Simulation summary

| formula | space group | functional | remark | B/G ratio | longitudinal speed of sound [km s⁻¹] | sound velocity vT (shear mode) [km s⁻¹] | average speed of sound [km s⁻¹] | ΘD [K] | minimum phonon thermal conductivity [W/m·K] |
|---|---|---|---|---|---|---|---|---|---|
| Ga4CdSb4S | R3m, No. 160 | r2SCAN+rVV10 | - | 1.82 | 4.24 | 2.39 | 2.65 | 261 | 0.55 |
| SrVO3 | P4/mbm | r2SCAN+U | - | 1.63 | 7.76 | 4.51 | 5.00 | 660 | 1.8 |
| HfZnSr2Se5 | Cmc2_1, No. 36 | r2SCAN+rVV10 | - | 1.74 | 3.79 | 2.16 | 2.40 | 244 | 0.52 |
| ZrHfSrBaO6 | F-43m, No. 216 | DFT (r2SCAN) | - | 1.62 | 6.57 | 3.82 | 4.24 | 518 | 1.3 |
| YHfNi2Al4 | Amm2 | DFT (r2SCAN) | metallic, and in good metals electrons carry most of the heat | 1.53 | 6.02 | 3.56 | 3.95 | 463 | 1.1 |
| BeCd4Se5 | I-4, No. 82 | r2SCAN+rVV10 | - | 3.00 | 3.90 | 1.88 | 2.11 | 213 | 0.49 |
| Li2CoGeS4 | Pc | DFT (r2SCAN) | - | 2.15 | 5.07 | 2.72 | 3.04 | 334 | 0.80 |
| Mn4GeS8 | F222, No. 22 | DFT (r2SCAN) | - | 1.33 | 3.84 | 2.35 | 2.60 | 284 | 0.64 |
| ZnCd2MgTe4 | I-4, No. 82 | r2SCAN+rVV10 | - | 2.80 | 3.50 | 1.72 | 1.93 | 180 | 0.38 |
| C6H8CoO4 | P2/c | r2SCAN+rVV10 | - | 2.81 | 3.94 | 1.94 | 2.17 | 311 | 1.0 |
| YCo2Si | Cmcm | DFT (r2SCAN) | metallic, and in good metals electrons carry most of the heat | 1.85 | 6.02 | 3.37 | 3.75 | 449 | 1.1 |
| IrPtCa2N2 | Pmmm, No. 47 | DFT (r2SCAN) | metallic, and in good metals electrons carry most of the heat | 2.18 | 4.91 | 2.62 | 2.93 | 341 | 0.86 |